a free-standing (001) film of 6 cation layers cut from polar orthorhombic (Pca21) Hf0.5Zr0.5O2, polar axis c, Hf and Zr in alternate planes, with 2 × (O replaced by NH) on each face per 26 Å² cell, faces named by its polarization as cut / r2SCAN+rVV10 (remark: not checked against measurements; the film left that phase as it relaxed, and what it became depends on the search; rough, as the bare film leaves this phase) / energy change from the bare film (per O replaced by NH, taking up NH3 and giving off H2O, negative if favorable) 1.049 eV
free-standing (011) slab of polar orthorhombic (Pca21) ZrO$_{2}$ with 8 cation layers, 1×2 slab, polar c axis, OH⁻ and H⁺ adsorbed on the positive and negative faces respectively, 1 of each per 76 Å² cell / one-shot HSE06 on r2SCAN+rVV10 orbitals and geometries (remark: not checked against measurements; includes the effect of the field from its faces' net charge; the bare film is only metastable) / energy change from the bare film (per pair of charges put on the faces, taking up H2O, negative if favorable) -3.193 eV